Simulation summary

At the BEEF-vdW level, Mg3Cd3S4Se2 (space group P4mm) shows an enthalpy of formation of -0.9 eV per atom.
According to HSE, TiIrCoGe (space group I-4m2) has an enthalpy of formation of -0.6 eV per atom.
According to HSE, HfZrO4 (space group P21/m) (remark: doubtful: it includes the strain energy of another functional's geometry) has an enthalpy of formation of -3.7 eV per atom.
At the HSE level, Mg2AuCu3 (space group R-3m) shows an enthalpy of formation of -0.2 eV per atom.
At the SevenNet-l3i5 (machine-learned potential) level, Ta7Mo (space group Cmmm) shows an enthalpy of formation of 0.0 eV per atom.
According to r²SCAN, CaInGeH (space group P3m1) has an enthalpy of formation of -0.4 eV per atom.
At the GGA-PBEsol level, Lu2NiZn (space group Fm-3m) shows an enthalpy of formation of -0.4 eV per atom.
At the AM05 level, Hf2MoAl3 (space group R-3m) shows an enthalpy of formation of -0.4 eV per atom.
At the OFR2 level, MgAgInSi (space group Cm) shows an enthalpy of formation of 0.1 eV per atom.
According to HSE, BaLaNi2Bi2 (space group P-3m1) has an enthalpy of formation of -0.7 eV per atom.
According to N12, BaSrW2O8 (space group I-4m2) has an enthalpy of formation of -2.6 eV per atom.
At the GGA-PBEsol level, CaBa4Se3S2 (space group Cm) shows an enthalpy of formation of -2.1 eV per atom.
According to SCAN, Ga4AsP2Sb (space group I-4) (remark: doubtful: it includes the strain energy of another functional's geometry) has an enthalpy of formation of -0.3 eV per atom.
According to GGA-PBEsol, CsSiSe3 (space group P-1) has an enthalpy of formation of -0.7 eV per atom.
At the r2SCAN+rVV10 level, CoV (space group Pm-3m) shows an enthalpy of formation of -0.2 eV per atom.
According to rVV10, BaMnSn (space group P4/nmm) has an enthalpy of formation of -0.2 eV per atom.
At the PET-OMat-S (machine-learned potential) level, Li2ZnThTe4 (space group P2/m) shows an enthalpy of formation of -0.8 eV per atom.
At the GGA-PBEsol level, RhCuAl3 (space group I4mm) shows an enthalpy of formation of -0.5 eV per atom.
At the optB86b-vdW level, MgVPd2 (space group P4/mmm) (remark: doubtful: it includes the strain energy of another functional's geometry) shows an enthalpy of formation of -0.4 eV per atom.
According to GGA-PBEsol, Al6BSb7 (space group R3m) has an enthalpy of formation of 0.0 eV per atom.
According to HSE, KInRuH6 (space group P312) has an enthalpy of formation of -0.2 eV per atom.
At the HSE level, AlP3 (space group R-3m) (remark: doubtful: it includes the strain energy of another functional's geometry) shows an enthalpy of formation of -0.3 eV per atom.
According to DFT-LDA, Sc2OS2 (space group Cmc21) (remark: doubtful: it includes the strain energy of another functional's geometry) has an enthalpy of formation of -2.8 eV per atom.
According to HSE, LiAgIn2Se2S2 (space group C2) has an enthalpy of formation of -0.8 eV per atom.
According to optB86b-vdW, CsAgI2 (space group P4/nmm) has an enthalpy of formation of -1.2 eV per atom.
According to DFT-LDA, RbCu3Se2 (space group P-3m1) has an enthalpy of formation of -0.4 eV per atom.
According to HSE, CaPt3Al2 (space group P6/mmm) (remark: doubtful: it includes the strain energy of another functional's geometry) has an enthalpy of formation of -1.2 eV per atom.
At the DFT-LDA level, NaTl2InBr4 (space group P2/m) (remark: doubtful: it includes the strain energy of another functional's geometry) shows an enthalpy of formation of -1.2 eV per atom.
At the MACE-MPA-0 (machine-learned potential) level, ScAl2CNO (space group R-3m) shows an enthalpy of formation of -1.7 eV per atom.
At the MACE-MPA-0 (machine-learned potential) level, Cd2HfSnO6 (space group R3) shows an enthalpy of formation of -2.1 eV per atom.
Experimentally, MgSeO4 (phase not stated) has a formation enthalpy of -968.51 kJ/mol (298 K). At the r2SCAN+D3(BJ) level, MgSeO4 (space group Cmcm) shows an enthalpy of formation of -1.6 eV per atom.
At the r2SCAN+rVV10 level, GeIn2Te4 (space group R3m) shows an enthalpy of formation of -0.3 eV per atom.